Simulation summary

Calculations on the Sn–C complex (Sn_Hf–C_O) in m-hafnium oxide (O site, CN = 3 (Hf), d_avg = 2.08 Å, M = 1 μB (q = +3), 0 μB (q = +2)) with DD-r2SCAN (remark: it has rearranged away from the named sites; one charge is never the lowest (negative U); such values missed their lab check) yield a vertical emission energy for radiative electron capture at charge state +3 of 2.49 eV and an optical ionization energy (vertical) for electron detrapping from charge +2 of 5.23 eV.
Calculations on the N–Sc complex (N_i–Sc_Ga) in gallium nitride (spin-polarized, total moment 1 μB at charge state 0 and 0 μB at charge state -1) with DD-r2SCAN (remark: such values missed their lab check) yield a vertical emission energy for radiative electron capture at charge state 0 of 0.12 eV, an optical ionization energy (vertical) for electron detrapping from charge -1 of 2.05 eV, an E_em for hole capture at q = -1 (vertical, if radiative) of 1.64 eV and a vertical photoionization energy for hole emission from charge state 0 of 3.57 eV.